{"compound": "MgCuO2", "space_group": "Cmme", "system": "+1.5% uniaxial strain along [010]", "method": "PBEsol+DMFT", "highest long-lived on-site d-electron moment in the paramagnetic (PM) phase [Bohr magnetons]": 0.877, "largest instantaneous d-electron local moment [Bohr magnetons]": 0.942}
{"compound": "tetragonal LaZnAl2Si", "space_group": "I4mm", "method": "hybrid DFT (HSE06)", "theoretical VBM–CBM gap [eV]": 0.00}
{"compound": "trigonal HfTi2Zn3", "space_group": "P-3m1", "method": "rev-vdW-DF2", "density of states within about 0.2 eV of the Fermi energy [states/eV per atom]": 0.390}
{"compound": "Mg2Zn3S3Te2", "space_group": "R3m", "method": "DFT (r2SCAN)", "formation enthalpy [eV/atom]": -0.96}
{"compound": "Ag7Al", "space_group": "Fm-3m", "method": "EAM (force field)", "average volume per atom [A^3/atom]": 17.0}
{"compound": "PdSe2", "space_group": "P21/c", "system": "at 3 GPa", "method": "DFT-PBEsol", "maximum first-shell Se–neighbour separation r_max [angstrom]": 2.504, "relative change in volume ΔV/V0 [%]": -5.469}
{"compound": "Li2PtH6", "space_group": "Fm-3m", "system": "+3.6% biaxial strain in the (001) plane, other dimensions held", "method": "DFT-PBEsol", "static relative permittivity": 13.5}
{"compound": "BaRh2Sn", "space_group": "R-3m", "system": "+0.75% uniaxial strain along [0001]", "method": "hybrid DFT (HSE06)", "theoretical VBM–CBM gap [eV]": 0.00}
{"compound": "tetragonal Sc2RuIn", "space_group": "P4/mmm", "system": "at 4.5 GPa", "method": "MS2", "density of states within about 0.2 eV of the Fermi energy [states/eV per atom]": 0.343, "average band velocity magnitude at EF [10⁵ m/s]": 5.743}
{"compound": "tetragonal ordered In0.5Al0.5P0.25As0.75", "space_group": "P-4m2", "system": "+1% biaxial strain in the (110) plane", "method": "DFT (r2SCAN)", "frequency of the lowest Γ-point optical mode (negative values denote imaginary frequencies) [cm^-1]": 59.33}
{"compound": "rhombohedral LaPd2Ga", "space_group": "R-3m", "method": "DFT (r2SCAN)", "density of states within about 0.2 eV of the Fermi energy [states/eV per atom]": 0.521, "average band velocity magnitude at EF [10⁵ m/s]": 5.681, "unscreened plasma energy averaged over polarisation directions [eV]": 5.370, "intraband plasma frequency ωp (E ∥ ab) [eV]": 6.022, "free-carrier plasma energy in the c direction [eV]": 3.741, "directionally averaged resistivity–mean free path product [10⁻¹⁶ Ω m²]": 11.74}
{"compound": "tetragonal Sc2RuMg", "space_group": "P4/mmm", "system": "at 1.5 GPa", "method": "DFT (r2SCAN)", "average volume per atom [A^3/atom]": 19.8}